First-principles data

Task: estimate the HSE06 on r2SCAN geometries result for a Zn atom (bonded to 4 O at 1.90 to 2.03 Å) (the 4th highest in coupling of 4 such) in a-In-Zn-O (cation ratio In:Zn = 1:3) (sample 5, generated by quenching, no defect introduced) (remark: such values missed their lab check; a learned potential made the glass).
Answer: ⁶⁷Zn quadrupole coupling constant (C_Q) -24.2 MHz

Q: What does PBEsol ΔSCF on r2SCAN+rVV10 geometries give for a C atom (in C2H6In; bonded to 3 H and In; C-In 2.17 Å) of the adsorbed product of the step O-H* + InMe3 → O-InMe2* + CH4 on hydroxylated bixbyite Y2O3(111), with 3.1 bridging OH per nm² (coverage 0.52 per nm²) (remark: not checked against measurements; the product may have lower forms)?
A: The C 1s core-level shift relative to C bonded to 3 H and In in gas-phase InMe3 is -1.69 eV.

Task: estimate the r2SCAN+rVV10//rev-vdW-DF2 result for the reaction cyclo[CH2CH2CH2CHCH2CH2CHCH]* → cod* + H* on Al/Cu-terminated η2-CuAl(001) (axes b < c < a) (cod: 1,5-cyclooctadiene) (remark: the same calculation in rev-vdW-DF2 missed its lab check).
Answer: activation barrier relative to the adsorbed reactant 1.54 eV

Q: What does r2SCAN on r2SCAN+rVV10 geometries give for 2H-MoTe₂ (P63/mmc) with a substitutional I_Te density of 5.4×10²⁰ cm⁻³ (2.08% of the Te sublattice) (bulk layered structure, periodically repeated neutral impurities, r2SCAN+rVV10 lattice of the pure host, spin-orbit coupling not included) (remark: not checked against measurements)?
A: The shift of the lowest split CBM level upon doping is -0.057 eV, the lowest-sublevel spectral weight of the split conduction band minimum (CBM) is 82 %, the energy of the second-lowest split conduction-band-edge level in the doped crystal relative to the undoped edge is 0.032 eV and the CB-edge spectral weight in the 2nd-lowest split level is 8 %.

Task: estimate the optB88-vdW//rev-vdW-DF2 result for the reaction Co(acac)2* → Co(acac)* + acac* on Al/Co-terminated CoAl(110) (acac: acetylacetonate) (remark: this method puts whole depositions too far uphill; the program warned about an electronic state).
Answer: reaction energy for separately adsorbed reactants and products -0.24 eV

Q: What does r2SCAN+rVV10 give for the band of the Hf-S stretch of SH bonded to Hf (mixed with the torsion of SH bonded to Hf; one mode per cell) at the reacting site after the step O-HfBr3* + H2S → O-HfBr2(SH)* + HBr (earlier: HfBr4 binds at O-H and loses Br as HBr) on α-cristobalite SiO2(101) with 4.9 single silanols per nm² (1.6 nm² cell) (remark: the product may have lower forms)?
A: The mean bond distance of the stretching bonds is 2.472 Å and the Cartesian harmonic force constant k coupling the two atoms along their bond is 9.8 eV/Å².

Task: estimate the r2SCAN+rVV10 result for α-Al₂O₃(11̄02) (initially bare) at a coverage of 1.6 HBr/nm² (in-plane supercell area: 1.22 nm2).
Answer: mean Bader charge before modification of surface Al bonded to 1 Br of the added atoms 2.58 e, ⟨q_Bader⟩ after modification, surface Al coordinated by 1 added Br 2.57 e, pre-modification average Al–O back-bond distance (bonds that remain unbroken) at surface Al sites that bind 1 added Br 1.869 Å and average backbond length to O after the modification for surface Al bound to 1 of the added Br (intact backbonds only) 1.962 Å

Task: estimate the ωB97M-V/SMD//B3LYP-D4 result for the aqueous cleavage of the In-O bond of In(OH)2(H2O)-OIn(OH)2(H2O) (a cluster model of In2O3) by Cl⁻ (3 further explicit waters, etchant at 1 mol/L, a path on which the metal first binds the new group) (remark: this method missed its lab check; a structure keeps a stray imaginary mode; includes the metal's uptake of water; the metal may hold too few waters; forms with a further bridge, which can be much lower, were left out).
Answer: relative free energy of the product complex (PC) at 25 °C, with the sum of the isolated reactants set to zero -34.2 kJ/mol

Q: What does DFT (r2SCAN) give for H interstitial close to the Ge(001)/Al₂O₃ interface (5.8 Å into the amorphous Al2O3 from interface 2, the lower (001) face of Ge against Al2O3, bonded to 1 O at charge +1, bonded to 2 Al at charge -1, Fermi level at the VBM of Ge, against H2 molecules) (remark: one site in one model; its depth differs with its charge; not checked against measurements)?
A: The defect formation energy in charge state -1 is 2.02 eV.

Q: What does r2SCAN ΔSCF on r2SCAN+rVV10 geometries give for a C atom (bonded to 2 H and 2 C; one of 2 alike) of intact adsorbed BuNH2 on bare Co(0001) surface (θ = 1.19 nm⁻²) (remark: not checked against measurements)?
A: The initial-state part of the C 1s shift (relative to C bonded to 2 H and 2 C in gaseous BuNH2, a mean over 2 such atoms, after adding the adsorbate-free surface's work function) is 1.36 eV.

Q: What does r2SCAN+rVV10//rev-vdW-DF2 give for the reaction CH3OH* → CH3* + OH* on Ru(0001) precovered with 2.9 tmm per nm² (1.02 nm² cell, tmm: trimethylenemethane) (remark: the same calculation in rev-vdW-DF2 missed its lab check on clean surfaces' barriers; a lower path, on which other bonds change too, may exist; only an estimate, as no saddle converged)?
A: The activation barrier relative to the adsorbed reactant is 1.84 eV, the reverse barrier height, E_b,rev, from products at infinite separation on the surface is 2.69 eV and the energy of the activated complex relative to the reactant in the gas phase is 1.54 eV.

Q: What does LAK on r2SCAN geometries give for Be_B-doped cubic BN (F-43m) at 3.12% B-site occupancy (2.7×10^21 cm^-3) (neutral dopants in a periodic supercell, undoped r2SCAN lattice parameters, without SOC) (remark: not checked against measurements)?
A: The band velocity at E_F normalised to the undoped value after correction for band folding by the dopant array is 0.95, the Bloch spectral weight of the unfolded band at the Fermi level E_F is 89 %, the site-projected band weight on Be (Fermi surface) is 2.7 % and the replaced-atom character of the undoped band at the Fermi surface is 0.5 %.

Task: estimate the G0W0@ωB97X-D3(BJ)//ωB97X-D3(BJ) result for gaseous BH3(PMe3) (name: trihydrido(trimethylphosphine)boron) (remark: not checked against measurements).
Answer: electron binding energy of occupied level 10, numbered downward from the highest with degenerate levels taken together 23.2 eV and electron binding energy of occupied level 11, numbered downward from the highest with degenerate levels taken together 25.1 eV

Q: What does TASK give for a Ga vacancy near the interface between HfO₂ and GaN(0001) (d = 3.5 Å from interface 1 into GaN, (0001) Ga-face of GaN abutting HfO₂, NN: 4 N) (remark: one site in one model; a metastable level in HSE06; a broken-symmetry spin state; the same calculation in HSE06 missed its lab check)?
A: The (0/-1) charge transition level above the VBM of GaN is 0.38 eV.

Q: What does G0W0@ωB97X-D3(BJ)//ωB97X-D3(BJ) give for gaseous Zr(OEt)3 (name: triethoxozirconium) (remark: not checked against measurements)?
A: The electron binding energy of occupied level 7, numbered downward from the highest with degenerate levels taken together is 14.1 eV, the electron binding energy of occupied level 8, numbered downward from the highest with degenerate levels taken together is 14.4 eV, the electron binding energy of occupied level 9, numbered downward from the highest with degenerate levels taken together is 15.4 eV, the electron binding energy of occupied level 10, numbered downward from the highest with degenerate levels taken together is 15.7 eV, the electron binding energy of occupied level 11, numbered downward from the highest with degenerate levels taken together is 15.9 eV and the electron binding energy of occupied level 12, numbered downward from the highest with degenerate levels taken together is 20.0 eV.

Task: estimate the hybrid DFT (HSE06) result for Au on Si's site next to interstitial vanadium (V, which isn't a vacancy) in diamond cubic Si (Fd-3m) (charge -1, spin 3/2, about C3v symmetry, nucleus: Si with 4 Si at 2.35 to 2.36 Å, 6.09 Å from the atom with the most spin, mean of 6 alike) (remark: sensitive to the k-mesh; the isotropic part lacks core polarization).
Answer: Fermi-contact hyperfine coupling a for silicon-29 3.00 MHz and b(²⁹Si) (A∥ = a + 2b) 0.34 MHz

Q: What does DFT (r2SCAN) give for an interstitial Ge in porous organosilicate glass (SiCOH) (methyl:Si ratio 2:3) (total cell charge 0, mean over cells of the lowest-energy site) (remark: not checked against measurements; the glass is a bond-switching model)?
A: The heat of solution relative to bulk Ge is 1.78 eV and the solution energy relative to an isolated Ge atom is -2.10 eV.

Q: What does rev-vdW-DF2 give for the reaction Si2H6* → 2 SiH3* on Mo(110) precovered with 1.7 (CH3)3CN per nm² (1.75 nm² cell) (remark: this method missed its lab check on clean surfaces' barriers; the path may rise further; only an estimate, as no saddle converged; further bonds break past the saddle)?
A: The energy of the activated complex relative to the reactant in the gas phase is 0.14 eV.

Task: estimate the PBE0-D3(BJ)/SMD//B3LYP-D4 result for Si-O bond scission in Si(CH₃)₂(OH)-OSiH₃ (low-k SiCOH cluster model) by aqueous OH⁻ in the presence of N(CH₃)₄⁺ (3 additional explicit water molecules, 1 M preassociated etchant, associative pathway) (remark: this method missed its lab check).
Answer: Gibbs free energy of association of the separated reactants into the reactant complex at 25 °C -11.4 kJ/mol, relative Gibbs energy of TS1 (Si-O formation, 25 °C, separated reactants taken as zero) 58.4 kJ/mol, Gibbs free energy change for forming the intermediate adduct from the separated reactants at 25 °C 50.0 kJ/mol, Gibbs energy of the Si–O cleavage transition state (TS2) at 25 °C measured from the reactants at infinite separation 56.9 kJ/mol and relative free energy of the product complex (PC) at 25 °C, with the sum of the isolated reactants set to zero -14.1 kJ/mol

Q: What does r2SCAN molecular dynamics give for one impact of a neutral 25 eV He atom on bare W(100) (incident along the normal, on a line that passes 1.86 Å from W at the top and 1.99 Å from W at the top, slab at 0 K, depths below the host's highest atom, negative above it) (remark: one trajectory, not a mean)?
A: The depth of the incident particle at 456.3 fs is 5.85 Å.

Task: estimate the LAK on r2SCAN geometries result for a Zn atom (bonded to 4 O; 3.99 Å from the defect) at interstitial H (charge -1; as H on metal; nearest metals Zn at 1.6 Å, Ga at 2.1 Å, Ga at 2.4 Å, Zn at 3.0 Å and Zn at 3.1 Å) in a-Ga-Zn-O (cation ratio Ga:Zn = 1:1) (remark: such values missed their lab check; a learned potential made the glass; usually not the lowest form at this charge).
Answer: ⁶⁷Zn quadrupole coupling constant (C_Q) -22.3 MHz

Task: estimate the TASK on r2SCAN geometries result for Al-doped diamond (Fd-3m) with [Al] = 5.5×10²¹ cm⁻³ (3.12 at.% on C sites) (neutral dopants in a periodic supercell, undoped r2SCAN lattice parameters, without SOC) (remark: not checked against measurements).
Answer: E_v(doped) − E_v(undoped) for the lowest sublevel of the split edge -1.670 eV, spectral weight carried by the lowest component of the split valence band maximum 24 %, change in energy with doping of the next-to-lowest level arising from valence band edge splitting 0.832 eV and spectral weight of the second-lowest VBM-derived level 70 %

Q: What does r2SCAN+rVV10//rev-vdW-DF2 give for the loss of H from cyclo[CH₂CHCHCHCHCH](a) to yield C₆H₆(a) + H(a) on Ir(100) (remark: the same calculation in rev-vdW-DF2 missed its lab check)?
A: The activation barrier relative to the adsorbed reactant is 0.56 eV.

Task: estimate the DFT (r2SCAN) result for an O atom (bonded to 3 In and 1 Zn; 3.92 Å from the defect) at interstitial H (charge +1; as a hydroxyl; nearest metals In at 2.4 Å, Zn at 2.4 Å, In at 2.7 Å, Zn at 2.7 Å and In at 2.7 Å) in a-In-Zn-O (cation ratio In:Zn = 1:1) (remark: not checked against measurements; a learned potential made the glass; without the cell's charged background, about 0.2 eV higher per unit of positive charge; with the core hole its sign may differ).
Answer: ΔE_B(O 1s, initial state) with respect to the pristine-film O average 0.57 eV and initial-state O 1s core-level binding energy shift relative to the same atom in the defect-free structure 0.12 eV